Simulation summary

| Crystal | Case | Theory | Remark | Result |
|---|---|---|---|---|
| amorphous 2:1:2 indium-gallium-zinc oxide | O atom (bonded to 3 In and 1 Ga; to 1 In, 1 Ga and 1 Zn without the defect; 2.53 Å from the defect) at an O vacancy holding two H (charge 0; as two H on metals; the missing O was bonded to 2 In, 1 Ga and 1 Zn; nearest metals Zn at 1.9 Å, In at 2.2 Å, Ga at 2.3 Å, In at 2.6 Å and Zn at 3.1 Å) | HSE06 on r²SCAN geometries | such values missed their lab check; a learned potential made the glass; includes a lasting rearrangement of the glass | ¹⁷O NMR quadrupolar coupling parameter C_Q -3.11 MHz |
| amorphous 1:3:6 indium-gallium-zinc oxide | O atom (bonded to 1 In, 1 Ga and 1 Zn; to 2 In, 1 Ga and 1 Zn without the defect; 3.18 Å from the defect) at an O vacancy holding one H (charge -1; as H on metal; the missing O was bonded to 2 In, 1 Ga and 1 Zn; nearest metals In at 2.0 Å, Zn at 2.0 Å, Ga at 2.5 Å, In at 2.6 Å and Zn at 3.1 Å) | DFT-r2SCAN | such values missed their lab check; a learned potential made the glass; the structure isn't a minimum in HSE06; metals trap two of the electrons, and in HSE06 such forms are almost never as stable as charge +1; includes a lasting rearrangement of the glass; the sign means little, as η is near 1 | ¹⁷O NMR quadrupolar coupling parameter C_Q -3.77 MHz; η$_{Q}$ 0.93 |